DFT results

α-GeSe [Pnma], interstitial Cr by DD-RSH-CAM (remark: a lower state may be missing; a less sure level; may be too deep; less sure for a partly filled d or f shell; this method missed its lab check) → E(+/0) - E_VBM 1.14 eV, donor ionization energy (+/0) 0.16 eV
α-aluminum fluoride [No. 167], point defect H_F by G0W0 from r2SCAN + r2SCAN relaxation energies (remark: the host's gap may be too narrow; not converged with the cell's size; not checked against measurements) → E(2+/0) - E_VBM 6.09 eV
alpha-quartz germanium dioxide [No. 152], point defect P_O by DD-RSH-CAM (remark: the host's gap may be too wide; this method missed its lab check) → E(3+/+) - E_VBM 4.32 eV, E_CBM - E(3+/+) 4.35 eV, E(+/0) - E_VBM 4.74 eV, donor ionization energy (+/0) 3.93 eV, acceptor ionization energy (0/-) 6.16 eV, E_CBM - E(0/-) 2.51 eV
4H-silicon carbide [No. 186], point defect Be_Si, substitutional site 2b, coordination number 4 with C ligands, mean bond length at the site 1.89 Å by r2SCAN with HSE06 band edges + a polaron self-interaction correction (remark: a lower state may be missing; may be too deep; the host's gap may be too narrow) → E(-/2-) - E_VBM 1.24 eV, E_CBM - E(-/2-) 1.90 eV [experiment: SiC (phase not stated): defect level above the valence band 0.6 eV (for Be, acceptor, second of two levels, simplified model analysis, Hall measurements), defect level above the valence band 0.42 eV (for Be, Hall mobility, acceptor, one of two levels of double acceptor, simplified analysis, Hall measurements)]
t-hafnium oxide, point defect W_i by DD-RSH-CAM (remark: a lower state may be missing; spin-orbit coupling matters here, and is left out; less sure for a partly filled d or f shell; this method missed its lab check) → E(4+/2+) - E_VBM 3.78 eV, E_CBM - E(4+/2+) 3.54 eV
hafnium silicate [No. 141], point defect W_i by r2SCAN with HSE06 band edges (remark: a lower state may be missing; spin-orbit coupling matters here, and is left out; less sure for a partly filled d or f shell; the host's gap may be too narrow) → E(2+/+) - E_VBM 4.29 eV, E_CBM - E(2+/+) 2.95 eV
boron nitride [No. 216], point defect Co_i by r2SCAN with HSE06 band edges (remark: a lower state may be missing; less sure for a partly filled d or f shell; an unsure finite-size correction; the host's gap may be too narrow) → E(3+/2+) - E_VBM 0.44 eV, E_CBM - E(3+/2+) 5.35 eV, E(2+/+) - E_VBM 1.42 eV, E_CBM - E(2+/+) 4.37 eV
(W_MoV_S) pair in suspended monolayer 2H-MoS2 by dielectric-dependent range-separated hybrid r2SCAN (remark: a charge is only barely stable; such values missed their lab check) → E(+/0) - E_VBM 0.09 eV, donor ionization energy (+/0) 2.66 eV, vacuum-aligned ε(+1/0) -6.57 eV
Co_W point defect in suspended monolayer 2H-WSe2 by dielectric-dependent range-separated hybrid r2SCAN (remark: such values missed their lab check) → E(-/2-) - E_VBM 2.35 eV, E_CBM - E(-/2-) 0.23 eV, vacuum-aligned ε(-1/-2) -3.42 eV
diamond cubic Si [Fd-3m], Ga on Si's site next to interstitial C, net spin 1 μB at charge 0 and 0 μB at charge -1, in a metastable form at charge 0 by r²SCAN (remark: this method missed its lab check) → acceptor ionization energy (0/-) 0.45 eV, E_CBM - E(0/-) 0.32 eV
β-Si3N4 [P63/m], Nb on Si's site by G0W0 from r2SCAN + r2SCAN relaxation energies (remark: less sure for a partly filled d or f shell; the host's gap may be too narrow; not converged with the cell's size; not checked against measurements) → E(+/0) - E_VBM 2.94 eV
monolayer penta-PdSe2 (free-standing) containing Co_Pd by HSE06 (remark: such values missed their lab check) → E(+/0) - E_VBM -0.04 eV, donor ionization energy (+/0) 2.25 eV, vacuum-aligned ε(+1/0) -6.01 eV, acceptor ionization energy (0/-) 2.23 eV, E_CBM - E(0/-) -0.01 eV, vacuum-aligned ε(0/-1) -3.75 eV
interstitial O in amorphous In2O3, at a site where it rests at charge 0 as a peroxide ion, with O bonded to In at 2.22 Å, In at 2.28 Å, In at 2.34 Å, and O bonded to In at 2.15 Å, In at 2.51 Å by r²SCAN (remark: a learned potential made the glass; not checked against measurements, and a related check on crystals missed; one site in one model) → E(0/2-) - E_VBM 0.85 eV
carbon [No. 227], point defect Os_C, energetically preferred configuration in each charge state by DD-r2SCAN → acceptor ionization energy (0/-) 5.27 eV, ∂(ε(0/-1) − E_VBM)/∂P 4 meV/GPa, d(EC − ET)/dp, 0/-1 level 1 meV/GPa
HfZrO4 [P21], Ce on Zr's site, an ordered alloy by r2SCAN with HSE06 band edges (remark: less sure for a partly filled d or f shell; the host's gap may be too narrow; not checked against measurements) → acceptor ionization energy (0/-) 3.67 eV, E_CBM - E(0/-) 2.04 eV
beta-gallium oxide [No. 12], point defect P_O, at the 4i position with 3 Ga nearest neighbours at 1.87 Å on average by DD-RSH-CAM (remark: an unsure finite-size correction; the host's gap may be too wide; this method missed its lab check) → E(5+/+) - E_VBM 3.13 eV, E_CBM - E(5+/+) 2.62 eV
bixbyite yttrium oxide, point defect V_O, net magnetization 0 μB (q = +2), 1 μB (q = +1) by HSE06 → E(2+/+) - E_VBM 3.05 eV, E_CBM - E(2+/+) 2.61 eV
O_i defect in amorphous In-Ga-Zn oxide, cation ratio In:Ga:Zn = 1:4:1, local structure when q = 0: peroxide unit, one O bound to Ga/Ga at 1.92/1.95 Å, the other to Zn/In at 2.07/2.25 Å by r²SCAN (remark: a learned potential made the glass; not checked against measurements, and a related check on crystals missed; one site in one model) → E(0/2-) - E_VBM 0.90 eV
substitutional defect P_S in an unsupported 1T-HfS2 sheet one monolayer thick by r2SCAN+rVV10+SOC (remark: such values missed their lab check) → E(2+/+) - E_VBM -0.31 eV, E_CBM - E(2+/+) 1.87 eV, vacuum-aligned ε(+2/+1) -6.95 eV, E(+/-) - E_VBM 0.31 eV, E_CBM - E(+/-) 1.25 eV, vacuum-aligned ε(+1/-1) -6.33 eV
vacancy of Sn beside a vacancy of S in free-standing monolayer 1T-SnS2 by HSE06 (remark: one charge is never the lowest in HSE06 (negative U); such values missed their lab check) → E(2+/+) - E_VBM 1.14 eV, E_CBM - E(2+/+) 1.38 eV, vacuum-aligned ε(+2/+1) -6.30 eV, E(+/0) - E_VBM 1.06 eV, donor ionization energy (+/0) 1.46 eV, vacuum-aligned ε(+1/0) -6.38 eV
rhombohedral germanium telluride, point defect Ta_Ge by r2SCAN+rVV10 with HSE06 band edges (remark: spin-orbit coupling matters here, and is left out; less sure for a partly filled d or f shell; this method missed its lab check) → E(+/-) - E_VBM 0.50 eV, E_CBM - E(+/-) 0.22 eV
hexagonal gallium nitride, point defect Sb_Ga, energetically preferred configuration in each charge state by DD-r2SCAN (remark: not checked against measurements) → E(+/0) - E_VBM 3.02 eV, ∂(ε(+1/0) − E_VBM)/∂P 13 meV/GPa, d(EC − ET)/dp, +1/0 level 25 meV/GPa
tetragonal perovskite lead titanate, point defect Co_i by HSE06 + a hydrogenic model with r2SCAN's band mass (remark: a lower state may be missing; less sure for a partly filled d or f shell; the host's gap is unsure; this method missed its lab check) → E(+/0) - E_VBM 3.14 eV, donor ionization energy (+/0) 0.01 eV
an extra Mo atom in hydrogenated amorphous silicon nitride (SiN:H) with 20% H, mean over cells' lowest sites by PBEsol on r2SCAN geometries (remark: not checked against measurements; the glass is a bond-switching model; this method may prefer other sites) → E(2+/+) - E_VBM 0.91 eV, E(+/0) - E_VBM 1.31 eV
ZB gallium arsenide, point defect As_Ga, energetically preferred configuration in each charge state by HSE06 → E(+/0) - E_VBM 0.81 eV, ∂(ε(+1/0) − E_VBM)/∂P 17 meV/GPa, d(EC − ET)/dp, +1/0 level 100 meV/GPa
hexagonal La2O3 [P-3m1], interstitial O next to interstitial O, in its lowest form at each charge by r²SCAN (remark: the pair may not be bound; not checked against measurements) → E(0/2-) - E_VBM 1.12 eV, ∂(ε(0/-2) − E_VBM)/∂P 5 meV/GPa, d(EC − ET)/dp, 0/-2 level -3 meV/GPa
extra zinc atom in a low-density model of amorphous SiO2, average of the lowest-energy sites of the cells by PBEsol on r2SCAN geometries (remark: not checked against measurements; the glass is a bond-switching model) → E(2+/0) - E_VBM 1.98 eV
P replacing one Se atom in an isolated Janus MoSSe monolayer of 2H type by HSE06 (remark: the carrier is lower when delocalised; such values missed their lab check) → E(+/0) - E_VBM -0.37 eV, donor ionization energy (+/0) 2.47 eV, vacuum-aligned ε(+1/0) -6.43 eV
rhombohedral LaAlO3 [R-3c], Cu on Al's site, in its lowest form at each charge by DD-r2SCAN (remark: not checked against measurements) → acceptor ionization energy (0/-) 2.53 eV
Si_Se point defect in suspended monolayer 2H-MoSe2 by r2SCAN+rVV10+SOC (remark: such values missed their lab check) → acceptor ionization energy (0/-) 0.86 eV, E_CBM - E(0/-) 0.60 eV, vacuum-aligned ε(0/-1) -4.62 eV
low quartz (silica), point defect Au_i by r2SCAN with HSE06 band edges (remark: a lower state may be missing; spin-orbit coupling matters here, and is left out; less sure for a partly filled d or f shell; the host's gap may be too narrow) → E(+/-) - E_VBM 4.96 eV, E_CBM - E(+/-) 2.84 eV
cubic aluminum phosphide, point defect C_i by HSE06 (remark: a lower state may be missing; a charge may not be stable; this method missed its lab check) → E(2+/+) - E_VBM 0.21 eV, E_CBM - E(2+/+) 2.07 eV, E(-/2-) - E_VBM 2.17 eV, E_CBM - E(-/2-) 0.12 eV